Computed values

r²SCAN+U predicts that NaCaMoF<sub>6</sub> (space group #163) has a mean Bader atomic volume of sodium of 8.7 Å3, a mean Bader atomic volume of calcium of 12.1 Å3, a mean Bader atomic volume of molybdenum of 13.3 Å3 and a mean Bader atomic volume of fluorine of 16.0 Å3.

r2SCAN predicts that NbFe2Ni8 (space group C2/m) (remark: metallic, and in good metals electrons carry most of the heat) has a Pugh's ratio B/G of 2.42, a longitudinal wave velocity of 5.97 km s⁻¹, a sound velocity v<sub>T</sub> (shear mode) of 3.08 km s⁻¹, an average sound speed v<sub>avg</sub> of 3.45 km s⁻¹, a θ<sub>D</sub> of 456 K and a minimal lattice thermal conductivity (k<sub>min</sub>) of 1.3 W/mK.

r²SCAN+rVV10 predicts that CH<sub>7</sub>N<sub>7</sub>O<sub>4</sub> (space group #2) has a 2p orbital population per C atom (occupied states) of 1.8, a normalized first moment of the occupied C 2p projected density of states about the VBM of -6.09 eV, a 1s orbital population per H atom (occupied states) of 0.5, a normalized first moment of the occupied H 1s projected density of states about the VBM of -7.31 eV, a 2p orbital population per O atom (occupied states) of 4.4 and a normalized first moment of the occupied O 2p projected density of states about the VBM of -3.43 eV.

r²SCAN+rVV10 gives Tl<sub>3</sub>La<sub>2</sub>CeTe<sub>6</sub> (space group #12) a m*<sub>DOS</sub> (electrons) of 12 mₑ, an effective conduction band density of states (300 K) of 1e+21 cm⁻³, an energy distance to the next-lowest conduction band with the same spin orientation of 0.00 eV, an energy offset to the CBM of the other spin channel of 0.23 eV, a density of states effective mass of holes of 13 mₑ and an effective valence band density of states (300 K) of 1.1e+21 cm⁻³.